formula & symmetry & case & theory & remark & result \\
\hline
CuGeInSe$_4$ & I$\bar{4}$ & substitutional fluorine on the selenium site, at the allowed chemical potentials that minimize its formation energy & r²SCAN+rVV10 with HSE06 band edges & - & defect formation energy ΔH$_D$,q (q = +1, E$_F$ = E$_V$) 0.69 eV; defect formation energy ΔH$_D$,q (q = 0, E$_F$ = E$_V$) 1.89 eV; defect formation energy ΔH$_D$,q (q = -1, E$_F$ = E$_V$) 2.58 eV \\
Pb(OH)Cl & C2/m & Cl vacancy, in the growth that favours it most & r²SCAN+rVV10 with HSE06 band edges & - & defect formation energy ΔH$_D$,q (q = +1, E$_F$ = E$_V$) -1.35 eV; defect formation energy ΔH$_D$,q (q = 0, E$_F$ = E$_V$) 1.50 eV; defect formation energy ΔH$_D$,q (q = -1, E$_F$ = E$_V$) 5.04 eV \\
α-V2O5 & Pmmn & C on O's site, site 2a at 0.25 0.25 0.01, in the growth that favours it most & r²SCAN+rVV10 with HSE06 band edges & further charges may be stable & defect formation energy ΔH$_D$,q (q = +4, E$_F$ = E$_V$) -4.50 eV; defect formation energy ΔH$_D$,q (q = +3, E$_F$ = E$_V$) -2.85 eV \\
ordered GeSe$_{0.75}$S$_{0.25}$ & P$\bar{1}$ & substitutional nitrogen on the sulfur site, at the allowed chemical potentials that minimize its formation energy & r²SCAN+rVV10 with HSE06 band edges & further charges may be stable & defect formation energy ΔH$_D$,q (q = +1, E$_F$ = E$_V$) 2.63 eV; defect formation energy ΔH$_D$,q (q = 0, E$_F$ = E$_V$) 2.32 eV; defect formation energy ΔH$_D$,q (q = -1, E$_F$ = E$_V$) 2.49 eV \\
antifluorite Na2S & Fm-3m & Mg on Na's site, in the growth that favours it most & r²SCAN with HSE06 band edges & - & defect formation energy ΔH$_D$,q (q = +1, E$_F$ = E$_V$) -2.47 eV; defect formation energy ΔH$_D$,q (q = 0, E$_F$ = E$_V$) 0.95 eV \\
Ba$_2$Si & Pnma & missing silicon atom, at the allowed chemical potentials that minimize its formation energy & r²SCAN with HSE06 band edges & further charges may be stable & defect formation energy ΔH$_D$,q (q = +2, E$_F$ = E$_V$) -0.28 eV; defect formation energy ΔH$_D$,q (q = +1, E$_F$ = E$_V$) 0.01 eV; defect formation energy ΔH$_D$,q (q = 0, E$_F$ = E$_V$) 0.31 eV \\
Na$_3$O$_3$Sb & I$\bar{4}$3m & substitutional carbon on the oxygen site, at the allowed chemical potentials that minimize its formation energy & r²SCAN with HSE06 band edges & - & defect formation energy ΔH$_D$,q (q = -2, E$_F$ = E$_V$) 11.11 eV \\
CaCuP & P6$_3$/mmc & substitutional carbon on the phosphorus site, at the allowed chemical potentials that minimize its formation energy & r²SCAN with HSE06 band edges & further charges may be stable & defect formation energy ΔH$_D$,q (q = -1, E$_F$ = E$_V$) 1.85 eV \\
matlockite-type ClNdO & - & missing neodymium atom, at the allowed chemical potentials that minimize its formation energy & r²SCAN with HSE06 band edges & - & defect formation energy ΔH$_D$,q (q = -3, E$_F$ = E$_V$) 10.97 eV \\
Ge$_7$Si$_{25}$ & P1 & substitutional tin on the germanium site, 1a site at x = 1.0, y = 0.99, z = 0.25, growth conditions giving the lowest defect formation energy & r²SCAN with HSE06 band edges & - & defect formation energy ΔH$_D$,q (q = 0, E$_F$ = E$_V$) 0.53 eV \\
Dy$_2$S$_4$Zn & Pnma & substitutional fluorine on the sulfur site, 4c site (0.07, 0.25, 0.74), most favorable growth conditions for this defect & r²SCAN with HSE06 band edges & - & defect formation energy ΔH$_D$,q (q = +1, E$_F$ = E$_V$) -0.86 eV; defect formation energy ΔH$_D$,q (q = -1, E$_F$ = E$_V$) 4.85 eV; defect formation energy ΔH$_D$,q (q = -2, E$_F$ = E$_V$) 8.32 eV \\
BFN$_2$Sr$_2$ & Pnma & substitutional oxygen on the nitrogen site, 4c site (0.32, 0.25, 0.73), most favorable growth conditions for this defect & r²SCAN with HSE06 band edges & further charges may be stable & defect formation energy ΔH$_D$,q (q = +1, E$_F$ = E$_V$) -1.66 eV; defect formation energy ΔH$_D$,q (q = -1, E$_F$ = E$_V$) 4.67 eV \\
GeO & Pca2$_1$ & substitutional carbon on the oxygen site, at the allowed chemical potentials that minimize its formation energy & r²SCAN+rVV10 with HSE06 band edges & further charges may be stable & defect formation energy ΔH$_D$,q (q = -1, E$_F$ = E$_V$) 4.25 eV; defect formation energy ΔH$_D$,q (q = -2, E$_F$ = E$_V$) 5.62 eV \\
ordered Cd$_{0.2}$Zn$_{0.8}$O & I$\bar{4}$m2 & cadmium antisite on the zinc site, Wyckoff site 4e at 0, 0, 0.39, growth conditions giving the lowest defect formation energy & r²SCAN with HSE06 band edges & - & defect formation energy ΔH$_D$,q (q = 0, E$_F$ = E$_V$) 0.39 eV \\
Ba$_2$F$_6$OTi & Cc & substitutional sulfur on the fluorine site, 4a site at x = 0.06, y = 0.41, z = 0.18, growth conditions giving the lowest defect formation energy & r²SCAN with HSE06 band edges & further charges may be stable & defect formation energy ΔH$_D$,q (q = +3, E$_F$ = E$_V$) -6.02 eV; defect formation energy ΔH$_D$,q (q = +2, E$_F$ = E$_V$) -4.00 eV; defect formation energy ΔH$_D$,q (q = +1, E$_F$ = E$_V$) -1.62 eV; defect formation energy ΔH$_D$,q (q = 0, E$_F$ = E$_V$) 2.23 eV; defect formation energy ΔH$_D$,q (q = -1, E$_F$ = E$_V$) 5.49 eV \\
trirutile F$_6$GeLi$_2$ & - & hydrogen in an interstitial position, at the allowed chemical potentials that minimize its formation energy & r²SCAN with HSE06 band edges & - & defect formation energy ΔH$_D$,q (q = +1, E$_F$ = E$_V$) -3.17 eV; defect formation energy ΔH$_D$,q (q = 0, E$_F$ = E$_V$) 3.21 eV; defect formation energy ΔH$_D$,q (q = -1, E$_F$ = E$_V$) 9.39 eV \\